DFT results

## amorphous SiO2 with 4.1 F per nm², ligand transfer F* + HBr → Br* + HF, which hands Br to a top Si atom (originally bonded to 3 O and 1 F), 1.45 nm² cell
transition-state theory on RPBE//r2SCAN+rVV10 results
remark: r2SCAN+rVV10 missed its lab check on barriers; one patch of a glass that a learned potential made; the surface is metastable, as it has a lower form
log10 of the rate of passing over the activation barrier in s⁻¹ per available site, gas reactant at 1 Torr, 150 °C: -20.2
log10 of the rate of passing over the activation barrier in s⁻¹ per available site, gas reactant at 1 Torr, 250 °C: -15.9
log10 of the rate of passing over the activation barrier in s⁻¹ per available site, gas reactant at 1 Torr, 350 °C: -12.9